Simulation summary

formula & system & method & remark & initial-state Zn 1s core-level binding energy shift relative to the Zn average in the defect-free film [eV] & initial-state contribution to the Zn 1s binding energy shift, referenced to the same atom with no defect present [eV] \\
\hline
amorphous InGaZnO4 & Zn atom (neighbours O at 1.91, 1.91, 1.97 and 2.39 Å; nearest metal Ga at 2.84 Å; 2.69 Å from the defect) at an O vacancy (charge +2; the missing O was bonded to 1 In, 1 Ga and 1 Zn; nearest metals In at 2.2 Å, Ga at 2.4 Å, Zn at 2.7 Å, Zn at 2.8 Å and In at 3.2 Å) & r2SCAN meta-GGA & not checked against measurements; a learned potential made the glass; without the cell's charged background, about 0.2 eV higher per unit of positive charge; with the core hole its sign may differ & 0.69 & 0.78 \\